## added oxygen atom in amorphous Ru₇₀Ta₃₀, mean over cells, most stable site half filled in equilibrium with ideal triplet O2 gas
RPBE on rescaled r2SCAN geometries results
remark: not checked against measurements; the glass itself settled at a site, which makes this unsure; a most stable site has a host atom moved to another place, and a lower one may have been missed; a learned potential made the glass
lg(p_gas/bar) at 25 °C: -64.1
lg(p_gas/bar) at 100 °C: -49.4
lg(p_gas/bar) at 400 °C: -23.4

## an extra Br atom in amorphous Ti35Si22N43, mean over cells, most stable site half filled in equilibrium with ideal Br2 gas
r²SCAN results
remark: not checked against measurements; a site's energy may be too low, if the glass itself settled; a most stable site has a host atom moved to another place, and a lower one may have been missed; the glass itself settled at a site, which makes this unsure; a learned potential made the glass
lg(p_gas/bar) at 25 °C: -24.9
lg(p_gas/bar) at 100 °C: -18.0
lg(p_gas/bar) at 400 °C: -5.9